(2×2) phase of fcc-site O on Ir(111) at 1/4 ML coverage, C atom (bonded to 3 H and N; one of 8 alike) of intact adsorbed Ti(NMe2)4, coverage 0.98 × 10¹⁴ cm⁻²
functional: RPBE ΔSCF on r2SCAN+rVV10 geometries
remark: its lab check passed, but had no case like this; partly dissociated, with a bond stretched by over 18%
C 1s XPS peak position on a Fermi-referenced binding-energy scale calibrated with one measured line: 284.59 eV

freestanding ZnO thin film with (0001) orientation and 3 cation layers derived from the wurtzite structure (P63mc), bare, faces named by its polarization as cut
functional: r2SCAN+rVV10
remark: not checked against measurements; the film left that phase as it relaxed, and what it became depends on the search
mean cation Bader charge QB in cation layer 1 from the positively polarised surface: 1.27 e
mean cation Bader charge QB in cation layer 2 from the positively polarised surface: 1.28 e
mean cation Bader charge QB in cation layer 3 from the positively polarised surface: 1.27 e

conversion of Al(CH3CH(CH2)CH3)3 and Ta(CH3)3Cl2 into Al(CH3CH(CH2)CH3)3Cl and Ta(CH3)3Cl (all adsorbed) on the aluminum-terminated (110) face of Al3Ta
functional: r2SCAN+rVV10//rev-vdW-DF2
remark: this method puts whole depositions too far uphill; an adsorbed state has a lower form, perhaps behind a barrier
ΔrE for separately adsorbed species: -1.93 eV

diamond cubic Si (Fd-3m, no. 227), Ru at an interstitial site, charge 0, spin 1, about Td symmetry, nucleus: Si with 4 Si at 2.35 to 2.39 Å and 1 Ru at 2.74 Å, 2.74 Å from the atom with the most spin, mean of 6 alike
functional: HSE06 hybrid DFT
remark: the isotropic part lacks core polarization
isotropic HFCC of ²⁹Si: -0.80 MHz
²⁹Si anisotropic HFCC A_aniso (A∥ = A_iso + 2A_aniso): 0.47 MHz

RuSi (Pm-3m)
functional: PBEsol on rescaled r2SCAN geometries
Fermi-level density of states D(EF) of the bulk crystal: 0.129 states/(eV atom)

gas-phase dissociation CoMe(CO)4⁻ (rearranged) → CoMe(CO)3⁻ + CO
functional: ωB97M-V//ωB97X-D3(BJ)
remark: not checked against measurements; the double hybrid and the other functionals disagree
ΔE of dissociation at 0 K: 0.56 eV

bare (110) face of tungsten, methoxo(methyl)bis(methylcyclopentadienyl)hafnium adsorbed, slab cell with a surface area of 1.13 nm²
functional: transition-state theory on optB88-vdW//r2SCAN+rVV10
remark: not checked against measurements; crowded by its periodic images; the adsorbed molecule has a nearly broken bond
Arrhenius activation energy of molecular desorption at 250 °C: 2.53 eV
lg(k_des/s⁻¹), molecular desorption, T = 150 °C: -8.7
lg(k_des/s⁻¹), molecular desorption, T = 250 °C: -2.9
lg(k_des/s⁻¹), molecular desorption, T = 350 °C: 1.0
lg(k_des/s⁻¹), molecular desorption, T = 450 °C: 3.8

Ga2O3 in the amorphous phase, Ga atom (bonded to 5 O; 3.79 Å from the defect) at an O vacancy (charge +2; the missing O was bonded to 3 Ga; nearest metals Ga at 2.2 Å, Ga at 2.4 Å, Ga at 2.7 Å, Ga at 3.4 Å and Ga at 3.5 Å)
functional: r2SCAN meta-GGA
remark: such values missed their lab check; a learned potential made the glass
nuclear quadrupole coupling constant C_Q of ⁷¹Ga: 18.7 MHz
asymmetry parameter η of the electric field gradient tensor: 0.47

N solute atom at a CSL interface of Ir(111) and Ti(0001), A = 1.02 nm² per solute, coincidence lattice of 16:13 surface meshes, azimuthal rotation 13.9°, Ti strained by 2.7% and 2.7%
functional: r2SCAN meta-GGA
remark: this method missed its lab check; an idealized interface, with no sites tried inside the Ti; the interface's composition is only metastable; a lower structure may exist; the conductor would break within itself first
Rice-Wang strengthening energy per solute atom (positive = strengthening, negative = embrittling), solute remaining on the Ir surface: 1.96 eV
segregation-induced change in ideal work of fracture per unit area, solute ending up on the Ir fracture surface: 0.31 J m-2

cubic C (Fd-3m, no. 227), Sc on a lattice site, energetically preferred configuration in each charge state
functional: r2SCAN meta-GGA
remark: the spin is unsure
lowest principal value of the force dipole tensor at defect charge q = +1, Fermi level at the top of the valence band (positive when it dilates the crystal): 24.1 eV
elastic dipole tensor, middle principal component, q = +1, EF at VBM, positive if the defect expands the lattice: 31.8 eV
P1 in the +1 charge state for EF = Ev (elastic dipole principal values ordered P1 ≥ P2 ≥ P3, positive for dilatation of the crystal): 53.1 eV

isolated Al2O3(100) slab of 6 cation layers built from the θ phase (C2/m), indexed on a 11.8 × 2.9 × 5.6 Å cell, 2×1 cell, with 1 × (O added as a peroxide) on each face per 33 Å² cell
functional: r2SCAN+rVV10
remark: not checked against measurements
average surface M–O_3c bond length: 1.83 Å
Bader partial charge averaged over surface oxygen atoms bridging 3 cations: -1.64 e
mean bond length of peroxide O bound to 2 cations (at the surface): 1.90 Å
mean Bader charge of peroxide O bound to 2 cations (at the surface): -0.88 e

polar orthorhombic (Pca21) HfO2 with Ca on 3.12% of the cation sites and compensating vacancies on 1.56% of the O sites, (111) film at 0% biaxial strain, one quasi-random Hf31CaO63 cell, uniform polarization reversal with oxygen crossing the cation planes, through Pbcm
functional: DFT (PBEsol)
remark: the same calculation in r2SCAN+rVV10 missed its lab check; real films switch at far lower fields
Ec,int from the path's maximum slope, forward direction: 19.8 MV/cm
intrinsic switching field from the maximum slope of the energy path, backward: 18.6 MV/cm

gas-phase reaction GaCl2(OMe) → GaCl2 + OMe
functional: PBE0-D3(BJ)
initial-state Ga-O bond length for the ligand that is lost: 1.749 Å
cumulative Wiberg-Mayer bond order of the leaving ligand to the remaining fragment: 0.87
inverse compliance constant of the breaking bond: 413 N/m
Bader charge of the leaving ligand in the reactant: -0.59 e
De (frozen fragment geometries): 356 kJ mol⁻¹

otherwise clean silicon(001)-2×1 with one germanium atom in the nearest like top site not bonded to the site, reaction SiH2* → SiH* + H* (decomposition of an adsorbed fragment; the group's H moves to a surface Si atom that is two bonds from its site) bridging the two atoms of one dimer (Si and Si), lateral cell area of 2.36 nm²
functional: HSE06-D3(BJ)//r2SCAN+rVV10
remark: r2SCAN+rVV10 missed its lab check on barriers; the path was followed in a higher electronic state
barrier height: 1.20 eV
ΔE‡_rev: 1.06 eV

cubic In2IrLi (Fm-3m, no. 225), at the r2SCAN equilibrium geometry
functional: HSE06 hybrid DFT
G/A (ballistic) across (001): 0.780 ×10¹⁵ S/m²
G/A (ballistic) across (110): 0.761 ×10¹⁵ S/m²
G/A (ballistic) across (111): 0.777 ×10¹⁵ S/m²

neutral aqueous hydrolysis of SiF3–OSi(OH)3 (a cluster mimicking SiO2) at the Si–O bond, associative pathway in pure water, 3 extra explicit H2O
functional: r2SCAN-D4/SMD//B3LYP-D4
remark: this method missed its lab check; in ωB97M-V/SMD it lies below a neighboring minimum, so is no barrier from that side
TS2 free energy referenced to the free reactants (H-transfer step, T = 25 °C): -4.0 kJ mol⁻¹

M-phase (P21/c) HfO2 (010) film with 6 layers of metal ions and vacuum on both sides, nothing adsorbed on either face
functional: r2SCAN on r2SCAN+rVV10 geometries
remark: not checked against measurements
surface energy γ (mean of both faces): 1.56 J m-2
E − E(bulk monoclinic P21/c): 428.5 meV per cation
magnitude of the vacuum-level step across the film: 0.00 eV

otherwise H-terminated GaN(0001) slab with its in-plane lattice constants strained by −1.5%, reaction CH3* + H* → CH4(g) (recombinative desorption) at two neighbouring top atoms (Ga-CH3 and Ga-H), 75% H coverage of the top-layer atoms, lateral cell area 1.02 nm²
functional: RPBE//r2SCAN+rVV10
remark: not checked against measurements
net reaction energy to the desorbed, separated products: 1.42 eV
ΔEr to the adsorbed product state, prior to desorption: 1.71 eV
product desorption energy: -0.30 eV

rupture of the Si–N linkage of SiF3-N(SiH3)2, a molecular model of silicon nitride, by F⁻ together with NH4⁺ in aqueous medium, extra explicit H2O: 3, etchant: 1 mol/L, preassociated, mechanism: associative
functional: r2SCAN-D4/SMD//B3LYP-D4
remark: this method missed its lab check; no saddle was found, so a constrained structure stands in for it; in ωB97M-V/SMD it lies below a neighboring minimum, so is no barrier from that side
free energy of the Si–F bond-forming transition state TS1 relative to the isolated reactants at 25 °C: 24.2 kJ mol⁻¹

the gas-phase oxidative addition Ru(PhEt) + HCl → RuH(PhEt)Cl, PhEt: ethylbenzene
functional: ωB97X-D3(BJ)
internuclear distance of the reacting Cl–H bond in the second reactant: 1.28 Å
Mayer bond order of the reacting Cl-H bond in the second reactant: 0.99
Hirshfeld atomic charge q(Cl) in the second reactant: -0.13 e

Si substituting for Co at the coincidence interface of B20 CoSi(001) with Ta-terminated WC-type TaN(0001), TaN strained -0.5% and -1.5% to fit a 8:21 surface-cell match at 0°, antisite density one per 1.54 nm²
functional: r2SCAN meta-GGA
remark: this method missed its lab check; an idealized interface, with no sites tried inside the TaN; the host has moments that may be an artifact; the interface was relaxed in a higher electronic state; the conductor would break within itself first
Rice–Wang cohesion change ΔW_sep per antisite atom on the CoSi fracture surface (negative means embrittling, positive means strengthening): -0.55 eV
ΔW_sep, antisite on the CoSi fracture surface, per unit area: -0.06 J m-2

α-quartz SiO2, Ar at an interstitial site
functional: DD-RSH-CAM
remark: a lower state may be missing; this method missed its lab check
only stable charge state q: 0.00 e

amorphous In-Ga-Zn-O (In:Ga:Zn = 1:1:2), Zn atom (bonded to 3 O; 3.41 Å from the defect) at interstitial H (charge -1; as H on metal; nearest metals Ga at 1.7 Å, In at 1.9 Å, Zn at 2.7 Å, In at 3.1 Å and Zn at 3.2 Å)
functional: r2SCAN meta-GGA
remark: not checked against measurements; a learned potential made the glass; usually not the lowest form at this charge; without the cell's charged background, about 0.2 eV higher per unit of positive charge; with the core hole its sign may differ
Zn 1s binding energy shift without final-state effects, relative to the Zn average in the defect-free film: 0.41 eV
defect-induced initial-state shift in the Zn 1s binding energy of the same atom: 0.05 eV

gaseous TiCl2Br2, name: dibromodichlorotitanium
functional: ωB97M-V without VV10//ωB97X-D3(BJ)
permanent electric dipole moment: 0.16 D